{"formula": "the aqueous reaction HCl + Al(OH)2(NHAlF2(H2O))(H2O) → Al(OH)2(NH2)(H2O) + AlF2Cl(H2O)", "case": "undissociated molecules at 1 mol/L in pure water, no explicit solvent", "xc": "r2SCAN-D4/SMD//B3LYP-D4", "remark": "checked against only a few measurements", "Gibbs energy of reaction at 25 °C [kJ/mol]": -58.2}
{"formula": "bare θ-TaN(0001), ending in Ta", "case": "surface Ta atom (bonded to H and 3 N, and to N and C of the adsorbate; level with the adsorbate-free surface's top heavy atom; one of 2 alike) beside reacted SiMe2(NMe2)2 (split into C4H12NSi (on Ta) and C2H6N (on Ta)), θ = 1.12 nm⁻²", "xc": "r2SCAN ΔSCF on r2SCAN+rVV10 geometries", "remark": "its lab check passed, but had no case like this; the surface is metastable, as it has a lower form; its calibration, in a metal, may not carry over; other products may be lower", "core-level Ta 4f7/2 binding energy (from the Fermi level, calibrated to one measured line) [eV]": 22.93}
{"formula": "interstitial-type O defect near the boundary of non-crystalline Al2O3 on non-crystalline In3GaZn2O8", "case": "7.3 Å into amorphous In3GaZn2O8 from interface 2, bonded to 1 In + 1 O + 1 Zn at charge +2 and to 2 In + 2 Zn at charge -2", "xc": "TASK", "remark": "one site in one model; shallow levels aren't counted", "stable charge with the Fermi level at the VBM of amorphous In3GaZn2O8 [e]": 1, "stable charge with the Fermi level at the CBM of amorphous In3GaZn2O8 [e]": -2}
{"formula": "bare (010) face of beta-Ga2O3", "case": "surface Ga atom (bonded to 3 O, and to O of the adsorbate; 0.1 Å below the adsorbate-free surface's top heavy atom; Ga-O 1.76 to 1.87 Å, Ga-adsorbate O 1.94 Å) beside reacted HCOOH (split into CHO2 (on Ga) and H (on O)), θ = 0.73 nm⁻²", "xc": "r2SCAN ΔSCF on r2SCAN+rVV10 geometries", "remark": "its lab check passed, but had no case like this; the surface is metastable, as it has a lower form; its calibration, in a metal, may not carry over; other products may be lower", "core-level Ga 2p3/2 binding energy (from the vacuum level of the adsorbate-free surface, calibrated to one measured line) [eV]": 1123.04}
{"formula": "gaseous Se(NEt2)(OH)⁺", "case": "doublet, cation of: (diethylamido)(hydroxo)selenium", "xc": "ωB97X-D3(BJ)", "remark": "the ion is at best metastable", "Se-N distance [Å]": 1.781, "Se-O distance [Å]": 1.743, "N-Se-O angle [degrees]": 99}
{"formula": "a shorted capacitor of wurtzite Al0.67Sc0.33N (0001) between Co(0001) electrodes", "case": "8 cation planes thick, ordered alloy with zigzag chains of the rarer cation, hcp Co strained to fit the film, abrupt single-domain model", "xc": "r2SCAN+rVV10", "remark": "not checked against measurements", "lower principal strain of the electrode to fit the film (positive if tensile) [%]": -1.0, "higher principal strain of the electrode to fit the film (positive if tensile) [%]": -0.5}
{"formula": "amorphous Ga-Zn-O with Ga:Zn = 1:1", "case": "O atom (bonded to 2 Ga and 1 Zn; 3.25 Å from the defect) at an O vacancy holding one H (charge +1; as H on metal; the missing O was bonded to 1 Ga and 3 Zn; nearest metals Zn at 1.9 Å, Zn at 1.9 Å, Ga at 2.0 Å, Zn at 2.4 Å and Zn at 3.7 Å)", "xc": "r²SCAN", "remark": "such values missed their lab check; a learned potential made the glass; the sign means little, as η is near 1", "quadrupole coupling C_Q of ¹⁷O [MHz]": 4.42, "field-gradient asymmetry η": 0.95}
{"formula": "ordered Hf0.5Zr0.5O2", "sg": "Pc, #7", "case": "hafnium vacancy neighboring a tungsten atom occupying a hafnium lattice site, polar orthorhombic phase, Hf and Zr in alternate (001) planes, charge -3, spin 1/2, about C1 symmetry, nucleus: Zr with 7 O at 2.04 to 2.27 Å, 3.49 Å from the atom with the most spin", "xc": "HSE", "net spin on the atom (in its Voronoi cell) [electrons]": 0.003, "net s spin on the atom (in its PAW sphere) [electrons]": 0.001, "net d spin on the atom (in its PAW sphere) [electrons]": 0.002}